Calculated properties

compound  space group  functional  remark  B/G  longitudinal sound velocity v_L [km/s]  speed of sound (transverse waves) [km/s]  average elastic wave velocity v_m [km/s]  θ_Debye [K]  minimum phonon thermal conductivity [W/mK]
Ca2MgZn3Ge4  P-4m2  DFT (r2SCAN)  metallic, and in good metals electrons carry most of the heat  2.05  4.66  2.54  2.83  311  0.74